First-principles data

Task: estimate the r2SCAN+SOC result for Rh$_2$Se$_3$ in Pbcn (remark: The undoped crystal's own electrons and holes change the coefficient by 10 μV/K or more up to 10²⁰ per cm³ at 300 K, up to 10²⁰ at 600 K and up to 10²¹ at 900 K, and the second set's often at heavier doping and lower temperature too. Those values, of which some even have their sign reversed, hang on the overlap, and on giving electrons and holes the same relaxation time. r2SCAN can close a real gap. HSE06 gives these bands a gap of 0.20 eV).
Answer: undoped Seebeck coefficient (300 K) -14 μV/K, undoped Seebeck coefficient (600 K) -8 μV/K and undoped Seebeck coefficient (900 K) -4 μV/K

Task: estimate the HSE06+SOC result for As$_2$Rb$_2$Si in Ibam.
Answer: undoped Seebeck coefficient (900 K) -168 μV/K